Simulation summary

compound  symmetry  case  theory  remark  exciton binding energy (lowest direct state) [eV]
SrThCl6  R-3, No. 148  under +2.25% shear between [11-20] and [0001]  HSE06+BSE  doubtful  1.986